Calculated properties

compound; symmetry; system; theory; result
double perovskite Ba2NiMoO6; Fm-3m; temperature: 300; Boltzmann equation in r2SCAN+U; mean phonon Γ/ω (r2SCAN+U, 300 K) 1.5 %
HgCd4Te5; I-4; (210) surface; r²SCAN; specific surface energy 0.2 J/m^2